- BaAu₂GaAl [#129], (100) face, 9.2 Å film: r2SCAN meta-GGA mean distance to the nearest neighbour 2.784 Å, distance between the film's outermost nuclei 7.205 Å, shortest distance between two atoms 2.576 Å
- AgBr₃ [#166], (112̄0) face, 8.4 Å film: r2SCAN meta-GGA mean distance to the nearest neighbour 2.594 Å, distance between the film's outermost nuclei 6.299 Å, shortest distance between two atoms 2.577 Å
- Cu2Si [P-62m], (10-10) surface, 15.9 Å film: r2SCAN meta-GGA mean distance to the nearest neighbour 2.440 Å, distance between the film's outermost nuclei 14.17 Å, shortest distance between two atoms 2.331 Å
- AuAg₄ [#87], (110) face, 4.5 Å film: r2SCAN meta-GGA mean distance to the nearest neighbour 2.802 Å, distance between the film's outermost nuclei 3.321 Å, shortest distance between two atoms 2.793 Å
- KCuS [#62], (001) face, 12.4 Å film: HSE06 hybrid DFT mean distance to the nearest neighbour 2.460 Å, distance between the film's outermost nuclei 11.76 Å, shortest distance between two atoms 2.124 Å
- ordered In₀.₇₅Al₀.₂₅Sb [#156], (112̄0) face, 9.1 Å film: HSE06 hybrid DFT mean distance to the nearest neighbour 2.751 Å, distance between the film's outermost nuclei 7.521 Å, shortest distance between two atoms 2.629 Å
- ZrNiB₄ [#65], (010) face, 9.1 Å film: r2SCAN meta-GGA mean distance to the nearest neighbour 1.916 Å, distance between the film's outermost nuclei 7.727 Å, shortest distance between two atoms 1.658 Å
- Hf5Zn3 [P4/mmm], (110) surface, 11.3 Å film: r2SCAN meta-GGA mean distance to the nearest neighbour 2.836 Å, distance between the film's outermost nuclei 9.439 Å, shortest distance between two atoms 2.774 Å
- SrAu₂Sn₂ [#129], (100) face, 7.0 Å film: r2SCAN meta-GGA mean distance to the nearest neighbour 2.884 Å, distance between the film's outermost nuclei 5.291 Å, shortest distance between two atoms 2.705 Å
- BaPdAg₂ [#166], (112̄0) face, 9.3 Å film: r2SCAN meta-GGA mean distance to the nearest neighbour 2.841 Å, distance between the film's outermost nuclei 7.027 Å, shortest distance between two atoms 2.692 Å
- Sc₄Ni₅Zn [#123], (110) face, 6.6 Å film: r2SCAN meta-GGA mean distance to the nearest neighbour 2.575 Å, distance between the film's outermost nuclei 4.608 Å, shortest distance between two atoms 2.367 Å
- MgHf5N6 [C2/m], (010) surface, 14.2 Å film: r2SCAN meta-GGA mean distance to the nearest neighbour 2.194 Å, distance between the film's outermost nuclei 12.65 Å, shortest distance between two atoms 2.085 Å
- ZrCuSn [#62], (010) face, 8.6 Å film: r2SCAN meta-GGA mean distance to the nearest neighbour 2.639 Å, distance between the film's outermost nuclei 6.993 Å, shortest distance between two atoms 2.515 Å
- PdNi₅ [#164], (101̄0) face, 8.8 Å film: r2SCAN meta-GGA mean distance to the nearest neighbour 2.423 Å, distance between the film's outermost nuclei 7.641 Å, shortest distance between two atoms 2.382 Å
- KTbS₂ [#166], (112̄0) face, 4.0 Å film: DFT (PBEsol) mean distance to the nearest neighbour 2.709 Å, distance between the film's outermost nuclei 2.285 Å, shortest distance between two atoms 2.568 Å
- YScAl₂N₄ [#160], (112̄0) face, 7.8 Å film: HSE06 hybrid DFT mean distance to the nearest neighbour 2.021 Å, distance between the film's outermost nuclei 6.848 Å, shortest distance between two atoms 1.923 Å